Simulation summary

We ran r2SCAN+rVV10 on the (0 1 1) monoclinic WCaSr2O6 surface (remark: perhaps lowered by a distortion) and found that its surface energy γ is 1.41 J m-2.
When the (1 1 0) defect chalcopyrite In2CdTe4 surface is calculated with r2SCAN, the surface energy γ is 0.38 J m-2.
We ran r2SCAN on the (1 1 0) tetragonal ZrHf2Ge2 surface [#127] and found that its surface energy γ is 2.08 J m-2.
We ran r2SCAN on the (0001) trigonal FeMn4Ge3 surface [#162] and found that its surface energy γ is 1.27 J m-2.
We ran r2SCAN on the (2 2 -3) monoclinic W4Mg4La5NaO24 surface [#8] and found that its surface energy γ is 1.06 J m-2.
We ran r2SCAN on the (2 1 0) orthorhombic RhNbGe surface [#62] and found that its surface energy γ is 2.00 J m-2.
When the (310) surface of BaBi2Ta2O9 [I4/mmm] is calculated with r2SCAN, the surface energy γ is 0.98 J m-2.
When the (10-12) hexagonal In3Lu5 surface [#193] is calculated with r2SCAN, the surface energy γ is 1.08 J m-2.
When the (0 1 1) orthorhombic RbSbTeO6 surface [#74] is calculated with r2SCAN, the surface energy γ is 1.15 J m-2.
When the (1 1 6) tetragonal Ni2HfSi3 surface [#139] (no spin) is calculated with r2SCAN, the surface energy γ is 2.01 J m-2.
When the (211) surface of Li3Au13 [Amm2] is calculated with r2SCAN, the surface energy γ is 0.89 J m-2.
We ran r2SCAN on the (0 2 3) orthorhombic CoTa4C2 surface [#63] (no spin) and found that its surface energy γ is 2.83 J m-2.